{"formula": "RuCo3Si8", "sg": "Cmmm", "case": "P = 8 GPa", "xc": "r2SCAN meta-GGA", "volume [Å³ per atom]": 13}